Calculated properties

Task: estimate the transition-state theory on optB88-vdW//r2SCAN+rVV10 (no better than guessing on published processes) result for the initial uptake of bis(ethylcyclopentadienyl)ruthenium with no inhibitor on bare Ru(0001) versus methylated amorphous SiO2 (a model of SiOCH), with 2.8 Si-CH3 and 1.4 OH per nm² (precursor at 10 Pa) (remark: r2SCAN+rVV10 missed its lab check on sticking probabilities; first steps on ideal surfaces, not a film's selectivity; one patch of a glass that a learned potential made; the slab may have a lower form; this approach missed its lab check on selectivity; uptake on Ru(0001) may be too high; uptake on SiOCH may be too high).
Answer: log10 of the Ru(0001)/SiOCH uptake rate ratio at 250 °C 14.7 and log10 of the Ru(0001)/SiOCH uptake rate ratio at 350 °C 12.4